Calculated properties

| crystal | method | remark | antiphase boundary energy (at the chemical potential of elemental Al) [J/m²] |
|---|---|---|---|
| the a fault with a vector of about [0.45 -0.41 0.5], which began as the Al-rich antiphase boundary on (2 1 0) with displacement vector 1/2[1 -1 1] in CsCl-type RuAl | PBEsol | not checked against measurements; it slid to another displacement vector as it relaxed | -0.199 |